Calculated properties

- monoclinic SrSc$_{2}$F$_{8}$ in C2/m, antisite scandium on the strontium sublattice: r2SCAN with HSE06 band edges (remark: further charges may be stable) number of unpaired electrons (q = +1) 0.00, number of unpaired electrons (q = 0) 1
- triclinic magnesium pyrosulfate in P$\bar{1}$, lithium at the magnesium position, Wyckoff site 1a, x = 0, y = 0, z = 0: r2SCAN with HSE06 band edges (remark: further charges may be stable) number of unpaired electrons (q = 0) 1, number of unpaired electrons (q = -1) 0.00